Calculations on orthorhombic O6 Pb2 Sn1 Zr1 (space group Amm2) (+1% (001) biaxial strain) with DFT-PBE (remark: doubtful) yield a hole mass (harmonic mean over directions) of 0.687 m_e.

Calculations on trigonal Cd1 Mg3 O6 Zn2 (space group P3m1) (uniaxial strain ε = +1% along [11-20]) with DFT-PBE yield a hole mass (harmonic mean over directions) of 0.829 m_e, an energy relative to the unstrained cell of 0.389 meV/atom and a uniaxial stress, positive in tension of 1.050 GPa.

Calculations on orthorhombic Hf1 O9 Sr3 Ti1 Zr1 (space group Amm2) (under 10 GPa) with DFT-PBEsol yield a hole mass (harmonic mean over directions) of 1.267 m_e.

Calculations on trigonal ordered ZnS₀.₅Se₀.₅ (space group P3m1) (+1% (0001) biaxial strain) with PBE+D3(BJ) yield a hole mass (harmonic mean over directions) of 0.345 m_e, an energy relative to the unstrained cell of 1.512 meV/atom and a mean in-plane stress, positive in tension of 1.108 GPa.